Calculated properties

formula; space group; theory; mean distance from the Sc site to its 11 nearest neighbours [Å]
Sc4H11F; Cm; r2SCAN meta-GGA; 2.120